When the gas-phase reaction Sn(OH)Cl + H2O → Sn(OH)2 + HCl is calculated with ωB97X-D3(BJ), the reaction entropy change ΔS at 298 K and a pressure of 1 bar is -8.6 J/(mol K) and the zero-point energy correction to the reaction enthalpy is -6.5 kJ mol⁻¹.